4H-SiC, complex formed by boron replacing carbon and boron replacing carbon | HSE06 (remark: B_C–B_C(+4) may not be converged; at or just beyond a band edge in HSE06) | ε(4+/1+) − Ev -0.05 eV | Ec − ε(4+/1+) 3.19 eV